Computed values

HSE06-D3(BJ)//r2SCAN+rVV10 run on α-cristobalite SiO2(101) surface with 4.9 single silanols/nm², etch step (*O)3SiCl + HF(g) → (*O)2SiClF + *OH (HF breaking the Si-O back bond), lateral cell size: 1.63 nm² (remark: not checked against measurements) finished: initial-state adsorption energy E_ad (negative for binding) = -0.60 eV, product energy minus the sum of the isolated reactant energies = 0.68 eV, ΔE_r for the best of the sites examined (separated reactants to product) = -0.31 eV
r2SCAN+rVV10 run on single Hf adatom on free-standing monolayer h-BN containing a B monovacancy with its 3 edge atoms substituted by O (remark: not checked against measurements) finished: cross-layer diffusion barrier starting at the landing site = 2.12 eV
B2GP-PLYP-D3(BJ)//ωB97X-D3(BJ) run on the gas-phase dissociative electron attachment e⁻ + IrO2I → IrOI + O⁻ (remark: not checked against measurements; includes a large, rough spin-orbit shift; a ground state's spin is unsure) finished: E_th (thermochemical, 0 K) = 4.26 eV
scalar-relativistic ωB97M-V run on an isolated pair of neutral Cr and Sr atoms, lowest electronic state found, classical scattering by the repulsive part of the potential, by centre-of-mass energy (remark: not checked against measurements) finished: elastic momentum-transfer cross section Q_m at 100 eV = 3.92 Å², elastic momentum-transfer cross section Q_m at 300 eV = 2.43 Å², elastic momentum-transfer cross section Q_m at 1000 eV = 1.31 Å², elastic momentum-transfer cross section Q_m at 3000 eV = 0.651 Å²
HISS + transition-state theory with a kT/h prefactor run on C dangling bond back-bonded to three Si atoms near the Al2O3/4H-SiC(0001) interface, 1.0 Å into the 4H-SiC from interface 2, the C face, (000-1), of 4H-SiC against Al2O3, total charge 0, reaction: among the atoms of C• + H2, a step that breaks C-H and Al-H and forms C-H, Al-H and Al-H (remark: one path at one site in one model; a more direct path may be much lower; the dangling bond's spin starts on another atom; an end point may not be fully relaxed; more than one step, with one saddle converged; the same calculation in HSE06 missed its lab check) finished: base-10 logarithm of the reverse rate constant (s⁻¹) including zero-point energy at 125 °C = 5.3, base-10 logarithm of the reverse rate constant (s⁻¹) including zero-point energy at 400 °C = 8.6
HSE06 on r2SCAN geometries run on amorphous In-Ga-Zn oxide (In:Ga:Zn = 5:1:6), O atom (bonded to 2 In, 1 Ga and 1 Zn at 1.84 to 2.47 Å), defect-free, quenched sample 4 (remark: such values missed their lab check; a learned potential made the glass) finished: C_Q(¹⁷O) = 3.13 MHz
r2SCAN+rVV10//rev-vdW-DF2 run on the reaction SiClN(C(CH3)(NCH(CH3)2))(CH(CH3)2)* → iPr-amd* + SiCl* on Si-terminated NiSi2(111), iPr-amd: N,N'-diisopropylacetamidinate (remark: not checked against measurements) finished: ΔE_rxn (species adsorbed separately) = 0.11 eV
HSE06 run on monoclinic HfO2 (P21/c), Si on Hf's site next to a vacancy of O, charge -1, spin 1/2, on the O site with 3 Hf at a mean 2.08 Å, about C1 symmetry, nucleus: O with 3 Hf at 2.06 to 2.11 Å, 2.83 Å from the atom with the most spin finished: a_iso(¹⁷O) = -37.0 MHz, anisotropic part b of the ¹⁷O hyperfine interaction (A∥ = a_iso + 2b) = -3.94 MHz, ¹⁷O quadrupole coupling constant = 1.15 MHz, asymmetry parameter η = 0.36, local spin population from Voronoi analysis = 0.044 electrons, s contribution to the site's PAW-sphere spin magnetisation = 0.004 electrons
r2SCAN run on wurtzite aluminum nitride, B_Al-Si_Al complex, defect charge of +1 (remark: such values missed their lab check) finished: initial-state N 1s core-level binding energy shift relative to the pristine crystal for an atom 1.2 Å from the defect center = 0.25 eV, initial-state N 1s ΔBE referenced to the defect-free host (1 atom, distance to defect center 2.2 Å, algebraic minimum over 2 nonequivalent sites at that distance) = 1.09 eV, N 1s BE(defective) − BE(pristine), initial state only, single atom, higher-valued of 2 kinds of site at 2.2 Å from the defect centre = 1.18 eV, initial-state N 1s ΔBE referenced to the defect-free host (1 atom, distance to defect center 2.4 Å, algebraic minimum over 2 nonequivalent sites at that distance) = 1.06 eV, N 1s BE(defective) − BE(pristine), initial state only, single atom, higher-valued of 2 kinds of site at 2.4 Å from the defect centre = 1.12 eV, initial-state N 1s core-level binding energy shift relative to the pristine crystal for an atom 3.0 Å from the defect center = 1.17 eV
PBEsol run on rutile-type TiO2 with 2 substitutional Al on the Ti sublattice and 1 vacancy on the O sublattice per 8-formula-unit cell, most stable candidate in the search, +1% biaxially strained (001) layer with monoclinic Cm symmetry (remark: not checked against measurements) finished: lowest Γ-point optical phonon frequency (23-atom cell, no LO-TO splitting) = 93 cm^-1, highest optical phonon frequency at q = 0 (23-atom cell, no non-analytical correction) = 848 cm^-1
r2SCAN+rVV10 run on fluorinated α-Al2O3(0001) with 10.2 F/nm², reaction Al(OCH3)3* → Al vacancy + Al(OCH3)3(g) at a top Al atom (originally bonded to 3 F and 3 O), reconstructed surface, 1.37 nm² cell (remark: not checked against measurements; the starting site has a lower form; the surface has many rebuilt forms, and lower ones may exist) finished: E_des of the etch product = 6.89 eV
a collision-limit estimate on ωB97M-V//PBE0-D3(BJ) run on gas-phase reaction GaMe2(OEt) → GaMe(OEt) + Me (remark: not checked against measurements) finished: upper bound on log10(k∞/s⁻¹) at 200 °C = -16.2, upper bound on log10(k∞/s⁻¹) at 300 °C = -10.1, upper bound on log10(k∞/s⁻¹) at 400 °C = -5.9
PBEsol + Landauer transport run on Σ3 (331)/(5 5 11)[1-10] asymmetric tilt grain boundary in fcc Ir (remark: the same calculation in r2SCAN missed its lab check) finished: resistance–area product (RA) = 0.253 fΩ m², average reflection probability R for electrons incident from the (331) grain = 33.4 %, average reflection probability R for electrons incident from the (5 5 11) grain = 34.2 %, specific Landauer conductance (per unit area) = 1.333 ×10¹⁵ S/m²
PBE0-D3(BJ)//ωB97X-D3(BJ) run on dissociative ionization of gaseous WF4(NH2) by electron impact to give WF4 + NH2⁺ + 2 e⁻ (remark: not checked against measurements) finished: E_th (thermochemical, 0 K) = 14.80 eV
RPBE run on interstitial H at the (10 -6 -4 1)/(8 -6 -2 -9) asymmetric grain boundary (70°) of hcp Ru, MLIP stability rank 36/112 (rank 1 most stable), solute coverage 0.99 atoms/nm² (remark: not checked against measurements) finished: E_seg relative to the most stable site in bulk Ru (negative if bound) = -0.01 eV
PBEsol run on Co segregant at the Ti-terminated Rh(111)/TiN(111) coincidence interface, one solute per 1.00 nm² of interface, lattice-matched at 16:13 surface cells with a 13.9° twist, mismatch strain of -0.4% and -0.4% taken up by TiN (remark: not checked against measurements; an idealized interface, with no sites tried inside the TiN) finished: min E_seg vs. substitutional solute in bulk Rh (E_seg < 0: segregation favored) = -0.07 eV
r2SCAN+rVV10 on rescaled r2SCAN geometries run on Ta2C (P-3m1), interstitial H, another low site, H next to 6 Ta and 2 C, 2.17 Å from the nearest ideal Ta site (remark: not checked against measurements) finished: energy relative to the most stable r2SCAN site (H with 4 Ta neighbors) excluding zero-point energy = 0.09 eV
ωB97M-V//r2SCAN+rVV10 run on a-Ta2O5 with a surface OH coverage of 4.7 per nm², reaction O-H* + HfCl4 → O-HfCl3* + HCl at a full inhibitor layer of trimethoxy(propyl)silane (bound by Si(nPr)(OMe)3 + H* → SiC5H13O2* + CH4O; 1.6 per nm²), less one molecule per cell,, 1.27 nm² periodic slab model (remark: not checked against measurements; one patch of a glass that a learned potential made; the slab has a lower form) finished: transition-state energy relative to the separated reactants = -1.31 eV, E_TS − E_IS, with the adsorbed state as initial state (IS) = 0.63 eV, ΔE_TS = E_TS(with inhibitor) − E_TS(without inhibitor), best site on each surface = 0.06 eV, overall reaction energy, separated reactants to separated products = -1.74 eV
LAK on r2SCAN geometries run on a-In-Ga-O (cation ratio In:Ga = 1:1), O atom (bonded to 2 In and 1 Ga; 3.79 Å from the defect) at interstitial H (charge -1; as a hydroxyl; nearest metals In at 2.7 Å, In at 2.7 Å, Ga at 2.9 Å, In at 3.0 Å and In at 3.0 Å) (remark: such values missed their lab check; a learned potential made the glass; metals trap two of the electrons, and in HSE06 such forms are almost never as stable as charge +1) finished: C_Q(¹⁷O) = 3.78 MHz
B2GP-PLYP-D3(BJ)//ωB97X-D3(BJ) run on gas-phase dissociation C6F12O → i-C3F7 + CF3CF2CO, parent molecule: perfluoro(2-methyl-3-pentanone) (remark: not checked against measurements) finished: ΔE_diss(0 K) = 3.12 eV
transition-state theory on optB88-vdW//r2SCAN+rVV10 run on Cu2O(100) with 5.6 bridging OH/nm² (model of native copper oxide), reaction Ru(tmm)(CO)3 → Ru(tmm)(CO)2* + CO (Ru(tmm)(CO)3 = tricarbonyl(trimethylenemethane)ruthenium) at a full inhibitor layer of butanethiol (bound by BuSH + OH* → C4H9S* + H2O; 5.6 per nm²), less one molecule per cell,, at a gas pressure of 10 Pa, in a 1.43 nm² simulation cell (remark: not checked against measurements; from a constrained structure, not a true saddle; with estimated vibrations) finished: activation energy for reaction out of the adsorbed state from the Arrhenius equation at 250 °C = 4.03 eV, base-10 logarithm of the unimolecular rate constant from the adsorbed state in s⁻¹ at 250 °C = -26.5, decadic logarithm of the reaction probability per incident molecule at 250 °C = -38.0
PBEsol run on GaN(0001) surface with 75% of the surface Ga sites terminated by NH2 and 25% by NH3, band of the torsion of NH2 bonded to Ga (the 4th highest in wavenumber of 4 such; 2 modes per cell), slab model with a cell area of 1.0 nm² (remark: not checked against measurements; the slab has an unscreened polarization field; less sure, as it couples to atoms that were held; rough, from few k-points) finished: in-plane infrared intensity I_x + I_y per cell = 770 km/mol
collision theory for hard spheres 5 Å across run on bimolecular gas-phase insertion step SiF2 + WCl5 → W(SiClF2)Cl4 (remark: not checked against measurements; no saddle was found, and the real rate may be far lower; may be far slower at low pressure) finished: log10 of an upper limit on the rate constant (cm³ molecule⁻¹ s⁻¹) at 100 °C in the high-pressure limit = -9.5, log10 of an upper limit on the rate constant (cm³ molecule⁻¹ s⁻¹) at 200 °C in the high-pressure limit = -9.5, log10 of an upper limit on the rate constant (cm³ molecule⁻¹ s⁻¹) at 300 °C in the high-pressure limit = -9.4, log10 of an upper limit on the rate constant (cm³ molecule⁻¹ s⁻¹) at 400 °C in the high-pressure limit = -9.4
transition-state theory on rev-vdW-DF2//r2SCAN+rVV10 run on bare TiN(100), reaction Ru(chd)(CO)3 → Ru(chd)(CO)2* + CO* (Ru(chd)(CO)3 = tricarbonyl(1,3-cyclohexadiene)ruthenium) at a full inhibitor layer of pyridine (bound by pyridine → C5H4N* + ½ H2; 4.5 per nm²), 1.78 nm² cell, gas at 10 Pa (remark: not checked against measurements; a by-product's leaving isn't counted; a higher saddle may lie on the way; from a constrained structure, not a true saddle; its electronic state is in doubt; the product can fall back, so it assumes a further step that takes 1 s; with estimated vibrations) finished: base-10 logarithm of the per-site net rate in s⁻¹ at 150 °C, assuming no competing reactions = -29.0, base-10 logarithm of the per-site net rate in s⁻¹ at 250 °C, assuming no competing reactions = -26.4, base-10 logarithm of the per-site net rate in s⁻¹ at 350 °C, assuming no competing reactions = -24.6